When Pd$_{2}$AuBi in Fm$\bar{3}$m is calculated with r2SCAN, the bulk modulus is 132 GPa.
When B2 NdCd is calculated with r2SCAN, the bulk modulus is 52 GPa.